PBEsol predicts that Ga3AlN4 [Pm] (+2.4% uniaxial strain along [010], other dimensions held) has a m<sub>h</sub>* (harmonic average over directions) of 0.591 m0, a strain energy of 6.687 meV/atom and a uniaxial stress (+ tensile, − compressive) of 8.052 GPa. PBEsol predicts that Ta2Mo2GeSi7 [P4mm] has a density of states within about 0.4 eV of the Fermi energy of 0.243 states/eV per atom. PBE predicts that Cd5 Pb1 Se6 [P3m1] (+2.4% biaxial strain in the (0001) plane) has a lattice parameter along the a axis of 4.516 Å, a c-axis lattice parameter of 21.91 Å, a density of 5.335 g/cm3, a mean nearest-neighbour distance of 2.733 Å, a minimum distance from Pb to its nearest neighbors of 2.924 Å and a d<sub>max</sub> from Pb to its first coordination shell of 3.117 Å. In the lab, Fe0.5Ni0.5 (alloy, Fm-3m) shows an ordered moment of 2.54 μB (single crystal, for Fe, 300 K, disordered, neutron scattering). PBE predicts that Fe1 Ni1 [Pm-3m] has a density of states within about 0.2 eV of the Fermi energy of 1.573 states/eV per atom, a spin polarisation near the Fermi level of -80.68 % and a maximum local spin moment of 2.791 Bohr magnetons. LDA gives ordered SnS<sub>0.25</sub>Se<sub>0.25</sub>Te<sub>0.5</sub> [Pm] (-0.8% biaxial strain in the (001) plane) a strain energy of 0.810 meV/atom and an avg. in-plane stress (+ = tension) of -0.500 GPa. PET-OMat-S (machine-learned potential) gives Al1 Fe1 La2 O6 [R-3] (-1.6% biaxial strain in the (0001) plane) a strain energy of 5.201 meV/atom and an avg. in-plane stress (+ = tension) of -4.429 GPa. MACE-MPA-0 (machine-learned potential) predicts that O6 Pb2 Ta1 Zr1 [P4/mmm] (at 12 GPa) has a mean atomic volume of 13.4 Å3/atom. SevenNet-l3i5+D3(BJ) (machine-learned potential) gives Ba1 O1 Pb1 S1 [R3m] (remark: doubtful: the cell is unstable against strain in DFT) an elastic constant C<sub>11</sub> of -1.65 GPa, an elastic constant C<sub>12</sub> of 119.4 GPa, an elastic constant C<sub>13</sub> of 31.29 GPa, an elastic constant C<sub>33</sub> of 63.75 GPa and an elastic constant C<sub>44</sub> of -50.03 GPa. LDA predicts that Mg1 O6 Sn5 [P4mm] has a m<sub>h</sub>* (harmonic average over directions) of 1.389 m0. PBEsol predicts that Ca2OsO4 [Cmce] (remark: doubtful) has a mean atomic volume of 12.4 Å3/atom. PW91 predicts that B20 nickel monosilicide [P2<sub>1</sub>3] has a density of states within about 0.2 eV of the Fermi energy of 0.331 states/eV per atom. revPBE gives Ge1 O6 Si2 [C222] a computed lowest direct bandgap of 5.005 eV. r2SCAN gives Co6 Ge3 Si3 Zr1 [P-6m2] a formation energy per atom of -0.37 eV/atom. MACE-MPA-0 (machine-learned potential) gives S1 Se5 Sn3 [P3m1] (remark: doubtful: it includes the strain energy of another functional's geometry) a formation energy per atom of -0.33 eV/atom. PBEsol gives Cu3PSb [P-6m2] (at 15 GPa) a ΔV/V of -12.00 %. PBEsol gives Fe1 Mn2 Te3 [R32] (-1.5% biaxial strain in the (0001) plane) a magnetic moment of 1.61 μB per atom. Experiment gives NaSbO3 (R-3) a = 5.301, c = 15.932 Å (brizziite) and a density of 4.8 g/cm³ (powder, commercial grade, about 95% pure). PBEsol predicts that ilmenite sodium antimonate [R-3] has a lattice parameter along the a axis of 5.335 Å, a c-axis lattice parameter of 16.02 Å, a density of 4.863 g/cm3, a mean nearest-neighbour distance of 2.063 Å, a minimum distance from Sb to its nearest neighbors of 1.999 Å and a d<sub>max</sub> from Sb to its first coordination shell of 2.028 Å. PET-OMat-S (machine-learned potential) gives ordered PbZnSe<sub>0.5</sub>S<sub>0.5</sub>Te [P3m1] a formation energy per atom of -0.43 eV/atom. r2SCAN predicts that N8 Si3 Zr3 [C2] has a formation energy per atom of -1.38 eV/atom. LAK predicts that Ta6AlSnC4 [P-6m2] has a density of states within about 0.4 eV of the Fermi energy of 0.319 states/eV per atom. LAK gives Ge1 Pb3 Te4 [P4/mmm] a formation energy per atom of -0.31 eV/atom. PBEsol gives Al3 Pt1 [Cmmm] a computed energy band gap of 0.00 eV. MACE-MPA-0 (machine-learned potential) gives Hf1 N3 Nb2 [I4/mmm] (+0.5% biaxial strain in the (110) plane) a mean atomic volume of 11.4 Å3/atom. EAM (force field) gives Ag3 Co1 [Pmm2] a lowest Γ-point phonon frequency excluding acoustic modes (imaginary reported as negative) of 80.23 1/cm.